Calculations on ζ-Mn2N with r2SCAN meta-GGA (remark: In frozen waves, with the same functional and other k-points, the mode nearest to the one at 492 cm⁻¹ lies at 472, so that frequency is doubtful; In frozen waves, with the same functional and other k-points, the mode nearest to the one at 493 cm⁻¹ lies at 472, so that frequency is doubtful; In frozen waves, with the same functional and other k-points, the mode nearest to the one at 504 cm⁻¹ lies at 472, so that frequency is doubtful; In frozen waves, with the same functional and other k-points, the mode nearest to the one at 513 cm⁻¹ lies at 538, so that frequency is doubtful) yield a highest mode slope of 6.2 cm-1/GPa, a highest mode Gruneisen parameter of 1.28, a least Gruneisen parameter of modes from 50 cm-1 of 0.8 and a bulk modulus of 110 GPa.

With r2SCAN meta-GGA, we obtain for ScCu2Si2 (No. 139) a resistivity rise at 300 K of 0.39 % per K, a resistivity at 77 K of 1.1 μΩ cm, a resistivity of 8nm wire along best of three axes at 300 K of 34 μΩ cm, a current weighted mean free path at 300 K of 20 nm, a Drude lifetime at 300 K of 24 fs and an electronic thermal conductivity by Wiedemann Franz at 300 K of 75 W/(m K).